DFT results

* Sn2Ge3Si3 in #156, point defect In_Sn (next to 1 Ge and 3 Si), 1 in 8: DFT-PBEsol lattice constant a 4.084 Å, lattice constant c 13.49 Å, mean distance from the doped site to its 4 nearest neighbours 2.536 Å, change in volume per atom -0.373 %
* Ge3Si3N8 in Pm, C substituting for N (site 4 of 8), 1 in 16: DFT-r2SCAN lattice constant a 7.830 Å, lattice constant b 3.009 Å, lattice constant c 7.897 Å, mean distance from the doped site to its 3 nearest neighbours 1.851 Å, change in volume per atom 1.131 %